Computed values

ordered Al₀.₂₅In₀.₇₅P₀.₅As₀.₅ (space group Pm) / GGA-PBE / ΔH_mix relative to In₂PAs (Pmn21) and Al₂PAs (Pmn21): 8.036 meV/atom